Calculated properties

1. Si nitride Si-N bond cleavage by HF2⁻ (Si(OH)3-NHSiH3 cluster, aqueous phase), 6 further explicit waters, etchant at 1 mol/L, an alternative to the lowest path found, associative path: r2SCAN-D4/SMD//B3LYP-D4 (remark: this method missed its lab check; ωB97M-V's Si-N barriers are far below those from measured etch rates) maximum Gibbs energy rise from the reactants or any minimum to a later transition state at 25 °C 48.8 kJ mol⁻¹
2. attack of aqueous OH⁻ on the SiGe cluster model SiF3-Si(SiH3)(GeH3)2 with cleavage of the Si–Si bond, 3 further explicit waters, etchant at 1 mol/L, associative path: ωB97M-V/SMD//B3LYP-D4 (remark: this method missed its lab check) maximum Gibbs energy rise from the reactants or any minimum to a later transition state at 25 °C 49.3 kJ mol⁻¹, log10 of the Eyring rate constant per bond (s⁻¹) at 25 °C and 1 M etchant 4.2
3. aqueous cleavage of the B-O bond of B(OH)F-OSi(OH)3 (a cluster model of borosilicate glass) by HO2⁻ (keeping its O-O bond), 3 further explicit waters, etchant at 1 mol/L, an alternative to the lowest path found, associative path: r2SCAN-D4/SMD//B3LYP-D4 (remark: this method missed its lab check) maximum Gibbs energy rise from the reactants or any minimum to a later transition state at 25 °C 80.2 kJ mol⁻¹
4. the aqueous cleavage of the Si-N bond of Si(NH2)2(OH)-NHSiH3 (a cluster model of silicon nitride) by OH⁻, 6 further explicit waters, etchant at 1 mol/L, associative path: LC-ωPBE-D3(BJ)/SMD//B3LYP-D4 (remark: this method missed its lab check; ωB97M-V's Si-N barriers are far below those from measured etch rates) maximum Gibbs energy rise from the reactants or any minimum to a later transition state at 25 °C 57.4 kJ mol⁻¹, log10 of the Eyring rate constant per bond (s⁻¹) at 25 °C and 1 M etchant 2.7
5. the aqueous cleavage of the Si-F bond of Si(OH)3-F by OH⁻, no further explicit waters, etchant at 1 mol/L, associative path: LC-ωPBE-D3(BJ)/SMD//B3LYP-D4 (remark: this method missed its lab check; with so few waters the barrier may be far off) maximum Gibbs energy rise from the reactants or any minimum to a later transition state at 25 °C 60.0 kJ mol⁻¹, log10 of the Eyring rate constant per bond (s⁻¹) at 25 °C and 1 M etchant 2.3
6. ClO⁻ oxidation of the silicon–hydrogen bond of SiH3-H in aqueous medium, 3 further explicit waters, etchant at 1 mol/L, an alternative to the lowest path found, one-step oxidation: DLPNO-CCSD(T)/CBS//B3LYP-D4 plus ωB97M-V/SMD solvation (remark: this method missed its lab check; only the oxidant's O transfer was searched, and its Cl transfer may be much faster) maximum Gibbs energy rise from the reactants or any minimum to a later transition state at 25 °C 89.8 kJ mol⁻¹
7. the aqueous oxidation of the Ge-Sn bond of GeH2(OH)-SnH3 (a cluster model of GeSn) by H2O2, 3 further explicit waters, etchant at 1 mol/L, multistep oxidation: ωB97M-V/C-PCM//B3LYP-D4 (remark: this method missed its lab check) maximum Gibbs energy rise from the reactants or any minimum to a later transition state at 25 °C 130.0 kJ mol⁻¹, log10 of the Eyring rate constant per bond (s⁻¹) at 25 °C and 1 M etchant -10.0
8. In–O bond cleavage in InCl2(H2O)-OIn(OH)2(H2O) (a cluster model of In2O3) by HCl in aqueous solution, 3 further explicit waters, etchant at 1 mol/L, its parts already together, an alternative to the lowest path found, a path on which the metal first binds the new group: PBE0-D3(BJ)/SMD//B3LYP-D4 (remark: this method missed its lab check; the metal has fewer neighbors than in many solids, so may react far more easily than its film; the metal may hold too few waters; ωB97M-V's barriers on metals are below measured ones; forms with a further bridge, which can be much lower, were left out) maximum Gibbs energy rise from the reactants or any minimum to a later transition state at 25 °C 35.2 kJ mol⁻¹
9. In–P oxidation by H2O2(aq) in InP modeled as the In(OH)2(H2O)-PH2 cluster, 2 further explicit waters, etchant at 1 mol/L, an alternative to the lowest path found, multistep oxidation: PBE0-D3(BJ)/SMD//B3LYP-D4 (remark: this method missed its lab check; the metal has fewer neighbors than in many solids, so may react far more easily than its film; the metal may hold too few waters; ωB97M-V's barriers on metals are below measured ones) maximum Gibbs energy rise from the reactants or any minimum to a later transition state at 25 °C 122.4 kJ mol⁻¹
10. H3O⁺-mediated Si–O bond hydrolysis in Si(OSiH3)2F–OSiH3 (SiO2 cluster model) in aqueous solution, 3 further explicit waters, etchant at 1 mol/L, an alternative to the lowest path found, associative path: r2SCAN-D4/SMD//B3LYP-D4 (remark: this method missed its lab check; probably too high, as the hydronium must stay beside the bond) maximum Gibbs energy rise from the reactants or any minimum to a later transition state at 25 °C 85.2 kJ mol⁻¹
11. H3PO4-mediated aqueous cleavage of the Si-O bond of Si(OH)2-O in a Si(OH)2O(SiH2O)3 ring cluster for SiO2, with H3O⁺, 3 further explicit waters, etchant at 1 mol/L, its parts already together, associative path: PBE0-D3(BJ)/SMD//B3LYP-D4 (remark: this method missed its lab check) maximum Gibbs energy rise from the reactants or any minimum to a later transition state at 25 °C 68.8 kJ mol⁻¹, per-bond log10 TST rate (rate in s⁻¹) for 1 M preassociated etchant at T = 25 °C 0.7
12. aqueous oxidation of the Si-Si bond of SiH(OSiH3)2-SiH3 (a cluster model of silicon's native oxide) by H2SO5, 3 further explicit waters, etchant at 1 mol/L, its parts already together, an alternative to the lowest path found, multistep oxidation: r2SCAN-D4/SMD//B3LYP-D4 (remark: this method missed its lab check) maximum Gibbs energy rise from the reactants or any minimum to a later transition state at 25 °C 80.9 kJ mol⁻¹
13. H3O⁺-mediated Si–O bond hydrolysis in Si(OH)F2–OSiH3 (SiO2 cluster model) in aqueous solution, no further explicit waters, etchant at 1 mol/L, associative path: PBE0-D3(BJ)/SMD//B3LYP-D4 (remark: this method missed its lab check; with so few waters the barrier may be far off) maximum Gibbs energy rise from the reactants or any minimum to a later transition state at 25 °C 96.4 kJ mol⁻¹, log10 of the Eyring rate constant per bond (s⁻¹) at 25 °C and 1 M etchant -4.1
14. wet-chemical oxidation of the Ge-Ge bond in a GeH(GeH3)2-GeH3 cluster representing germanium by aqueous ClO⁻, 3 further explicit waters, etchant at 1 mol/L, one-step oxidation: ωB97M-V/SMD//B3LYP-D4 (remark: this method missed its lab check; only the oxidant's O transfer was searched, and its Cl transfer may be much faster; ωB97M-V's barriers for Ge and SiGe are far above those from measured etch rates) maximum Gibbs energy rise from the reactants or any minimum to a later transition state at 25 °C 123.2 kJ mol⁻¹, log10 of the Eyring rate constant per bond (s⁻¹) at 25 °C and 1 M etchant -8.8, common logarithm of the per-bond second-order rate constant k2 in L mol⁻¹ s⁻¹ (Eyring theory, 25 °C, infinite dilution) -8.8
15. aqueous cleavage of the Ge-Si bond of GeH2-Si on an edge of a ten-atom cage cut from silicon and capped with H, as on a (100) face, with Si elsewhere (a cluster model of SiGe) by F⁻, 3 further explicit waters, etchant at 1 mol/L, direct path with no adduct: ωB97M-V/C-PCM//B3LYP-D4 (remark: this method missed its lab check; ωB97M-V's barriers for Ge and SiGe are far above those from measured etch rates) maximum Gibbs energy rise from the reactants or any minimum to a later transition state at 25 °C 157.0 kJ mol⁻¹, log10 of the Eyring rate constant per bond (s⁻¹) at 25 °C and 1 M etchant -14.7
16. wet-etch step in which water cleaves the Ti-O bond of TiF3-OSi(OH)3 (cluster model of Ti silicate), 3 further explicit waters, in pure water, hydrolysis: ωB97M-V/C-PCM//B3LYP-D4 (remark: this method missed its lab check; rough, as its top isn't a saddle; the metal has fewer neighbors than in many solids, so may react far more easily than its film; the metal may hold too few waters; ωB97M-V's barriers on metals are below measured ones; forms with a further bridge, which can be much lower, were left out) maximum Gibbs energy rise from the reactants or any minimum to a later transition state at 25 °C 53.5 kJ mol⁻¹, lg(k/s⁻¹) per bond from Eyring theory in pure H2O at 25 °C 3.4
17. OH⁻-mediated Ta–O bond scission in the Ta2O5 model cluster TaO(OH)2-OTaO(OH)2 in water, 2 further explicit waters, etchant at 1 mol/L, hydrolysis: ωB97M-V/SMD//B3LYP-D4 (remark: this method missed its lab check; rough, as its top isn't a saddle; the metal has fewer neighbors than in many solids, so may react far more easily than its film; the metal may hold too few waters; ωB97M-V's barriers on metals are below measured ones; forms with a further bridge, which can be much lower, were left out) maximum Gibbs energy rise from the reactants or any minimum to a later transition state at 25 °C 50.0 kJ mol⁻¹, log10 of the Eyring rate constant per bond (s⁻¹) at 25 °C and 1 M etchant 4.0
18. H3O⁺-assisted aqueous hydrolysis of the Al-O bond in the Al silicate cluster Al(OH)2(H2O)-OSi(OH)3, 3 further explicit waters, etchant at 1 mol/L, hydrolysis: r2SCAN-D4/SMD//B3LYP-D4 (remark: this method missed its lab check; the metal has fewer neighbors than in many solids, so may react far more easily than its film; the metal may hold too few waters; ωB97M-V's barriers on metals are below measured ones; forms with a further bridge, which can be much lower, were left out) maximum Gibbs energy rise from the reactants or any minimum to a later transition state at 25 °C 42.8 kJ mol⁻¹, log10 of the Eyring rate constant per bond (s⁻¹) at 25 °C and 1 M etchant 5.3
19. aqueous cleavage of the In-O bond of In(OH)2(H2O)-OSn(OH)3 (a cluster model of an oxide of In, Ga, Zn or Sn, such as IGZO or ITO) by H2O2 (keeping its O-O bond), 3 further explicit waters, etchant at 1 mol/L, a path on which the metal first binds the new group: r2SCAN-D4/SMD//B3LYP-D4 (remark: this method missed its lab check; the metal has fewer neighbors than in many solids, so may react far more easily than its film; the metal may hold too few waters; ωB97M-V's barriers on metals are below measured ones; forms with a further bridge, which can be much lower, were left out) maximum Gibbs energy rise from the reactants or any minimum to a later transition state at 25 °C 48.2 kJ mol⁻¹, log10 of the Eyring rate constant per bond (s⁻¹) at 25 °C and 1 M etchant 4.3
20. Si–Si bond scission in SiF3-Si(SiH3)(GeH3)2 (SiGe cluster model) by aqueous F⁻, 3 further explicit waters, etchant at 1 mol/L, associative path: r2SCAN-D4/SMD//B3LYP-D4 (remark: this method missed its lab check) maximum Gibbs energy rise from the reactants or any minimum to a later transition state at 25 °C 40.1 kJ mol⁻¹, log10 of the Eyring rate constant per bond (s⁻¹) at 25 °C and 1 M etchant 5.8
21. Ge–Si bond-breaking reaction in the etching of SiGe by aqueous OH⁻ with N(CH3)4⁺, modeled by the GeH(OH)2-SiH3 cluster, 3 further explicit waters, etchant at 1 mol/L, its parts already together, associative path: LC-ωPBE-D3(BJ)/SMD//B3LYP-D4 (remark: this method missed its lab check; ωB97M-V's barriers for Ge and SiGe are far above those from measured etch rates) maximum Gibbs energy rise from the reactants or any minimum to a later transition state at 25 °C 87.9 kJ mol⁻¹, per-bond log10 TST rate (rate in s⁻¹) for 1 M preassociated etchant at T = 25 °C -2.6
22. Cd–Te oxidation by H2O2(aq) in CdTe modeled as the Cd(OH)(H2O)2-TeH cluster, 3 further explicit waters, etchant at 1 mol/L, an alternative to the lowest path found, multistep oxidation: LC-ωPBE-D3(BJ)/SMD//B3LYP-D4 (remark: this method missed its lab check; the metal has fewer neighbors than in many solids, so may react far more easily than its film; the metal may hold too few waters; ωB97M-V's barriers on metals are below measured ones) maximum Gibbs energy rise from the reactants or any minimum to a later transition state at 25 °C 129.2 kJ mol⁻¹
23. aqueous scission of the silicon–germanium bond in Si(GeH3)2(OH)-GeH3 (a molecular model for SiGe) by HF in the presence of H3O⁺, 3 further explicit waters, etchant at 1 mol/L, its parts already together, an alternative to the lowest path found, associative path: PBE0-D3(BJ)/SMD//B3LYP-D4 (remark: this method missed its lab check; ωB97M-V's barriers for Ge and SiGe are far above those from measured etch rates) maximum Gibbs energy rise from the reactants or any minimum to a later transition state at 25 °C 110.5 kJ mol⁻¹
24. silicon native-oxide cluster Si(OSiH3)2(SiH3)-H: Si-H cleavage by aqueous HF2⁻ with NH4⁺, 3 further explicit waters, etchant at 1 mol/L, its parts already together, associative path: ωB97M-V/SMD//B3LYP-D4 (remark: this method missed its lab check) maximum Gibbs energy rise from the reactants or any minimum to a later transition state at 25 °C 62.3 kJ mol⁻¹, per-bond log10 TST rate (rate in s⁻¹) for 1 M preassociated etchant at T = 25 °C 1.9